PBEsol on r2SCAN geometries predicts that interstitially incorporated Zn in amorphous Ta₂N (optimized from starting points in the largest free-volume pockets, avg. over sites) (remark: not checked against measurements; a learned potential made the glass; the glass settled further at some sites) has a heat of solution relative to bulk Zn of 0.03 eV.
RPBE on rescaled r2SCAN geometries gives the O interstitial (Oᵢ) in TaSi₂ (tantalum disilicide) [P6₂22, hexagonal] (lowest-energy site, O referenced to gas-phase O₂) (remark: not checked against measurements) a solution energy without ZPE correction of 0.40 eV and an E_sol incl. r2SCAN ZPE of 0.44 eV.
r²SCAN gives Hf on Ti's site in RuTi [Pm-3m] (remark: not checked against measurements) a Hf impurity formation energy, referenced to bulk Hf and bulk Ti of 0.25 eV.
RPBE on rescaled r2SCAN geometries predicts that the bound vacancy–iodine pair in Mo (molybdenum) [Im3̄m, cubic] (I coordination: 14 Mo, incl. E_f(vacancy), I source: HI, H₂ released) (remark: not checked against measurements) has a solution energy without ZPE correction of 3.70 eV and an E_sol incl. r2SCAN ZPE of 3.72 eV.
PBEsol on r2SCAN geometries predicts that interstitially incorporated Mg in amorphous Si₄O₅N₂ (charge q = +2, E_F − E_VBM = E_g/2, mean of the per-cell minimum-energy sites) (remark: not checked against measurements; a learned potential made the glass) has a heat of solution relative to bulk Mg of 0.36 eV and a formation energy with μ_Mg set to the energy of an isolated Mg atom of -1.36 eV.
r2SCAN+rVV10 on rescaled r2SCAN geometries predicts that O trapped at a vacancy of Al in V2AlC [P63/mmc] (O next to 2 Al and 2 V, including the vacancy's formation, O taken from H2O with release of H2, removed Al referred to the pure element) (remark: not checked against measurements) has a solution energy without ZPE correction of 1.76 eV and an E_sol incl. r2SCAN ZPE of 1.54 eV.
r2SCAN on r2SCAN+rVV10 geometries predicts that one He atom in amorphous GeSe2 (at one cell's lowest site, centred 3.28 Å from the nearest atom of the undisturbed glass, closest contact He to Se 3.29 Å) (remark: not checked against measurements; a learned potential made the glass) has a ΔE_sol (free gas → dissolved state, negative if exothermic) of 0.02 eV.
RPBE on rescaled r2SCAN geometries predicts that Cl trapped at a vacancy of Si in TiSi2 [Cmcm] (the lowest of the inequivalent Si sites, Cl next to 4 Ti and 8 Si, including the vacancy's formation, Cl taken from Cl2 gas, removed Si referred to the pure element) (remark: not checked against measurements) has a solution energy without ZPE correction of 2.49 eV and an E_sol incl. r2SCAN ZPE of 2.51 eV.